{"formula": "ScRh16Pt7 (001) surface", "sg": "Cm", "xc": "DFT-r2SCAN", "surface energy [J/m²]": 2.35}
{"formula": "TaZn3", "sg": "Pm-3m", "case": "(111) surface", "xc": "DFT-PBEsol", "surface energy [J/m²]": 2.24}